First-principles data

| crystal | symmetry | method | remark | one-third of the trace of the high-frequency dielectric tensor |
|---|---|---|---|---|
| LiNiO6Br | P312 | PBE | doubtful | 7.158 |